Calculated properties

Within DFT-PBEsol, LiBeSb (P63mc) is found to have a theoretical lowest direct band-gap energy E_dir of 1.198 eV.